DFT results

At the optB86b-vdW level, In2Al2BiAs3 (#156) shows a ρ_calc of 5.34 g/cm3, a decomposition energy ΔEd (compound minus competing phases) of 122 meV/atom and a total density of states (TDOS) at EF of 0.18 per eV per atom.

At the r2SCAN meta-GGA level, ScCu2Si2 (#139) shows a phonon-limited resistivity at 300 K along the most conductive direction (r2SCAN) of 9.53 uOhm cm, a ρ_max/ρ_min over crystal directions in r2SCAN of 1.13, a Ziman resistivity ρe-ph at T = 77 K (r²SCAN) of 1.13 uOhm cm, a r2SCAN phonon-limited TCR at 300 K of 0.393 % per K, a Drude momentum relaxation time at T = 300 K calculated with r²SCAN of 24.0 fs and a plasma energy ħω_p (r2SCAN) of 4.53 eV.

At the r2SCAN meta-GGA level, B5C2N5 (#156) shows a mean atomic volume of 6 Å³ per atom.

According to DD-RSH-CAM with spin-orbit coupling, defect chalcopyrite HgGa2S4 has a computed excess of the smallest direct bandgap over the fundamental bandgap at the DD-RSH-CAM level of 0.00 eV.

According to r²SCAN with the coupling to phonons, Hf3Ru2Pd (P-3m1) has a γ (r2SCAN) of 13.70 mJ/(mol K²).

At the DFT (PBE) level, Ba3CrN3 (#176) shows a computed band gap Eg of 0.0 eV.

According to r2SCAN meta-GGA, Sc6ReTe2 (#189) has a magnetization M of 0.0 μB per atom.

At the r²SCAN+rVV10 level, CsTlSe (P3m1) shows an E_form of -0.9 eV/atom.

According to PBEsol with the coupling to phonons, Nb6CO2 (#162) has an electronic heat capacity coefficient γel of 20.82 mJ/(mol K²).

According to r²SCAN+rVV10, CuI3 (#8) has a ρ_calc of 5.47 g/cm3.

According to r2SCAN meta-GGA, LaPdBi2 (#129) has an E_form of -0.8 eV/atom.

At the r²SCAN+rVV10 level, KAc5Te6S6 (#25) shows an E_form of -1.8 eV/atom.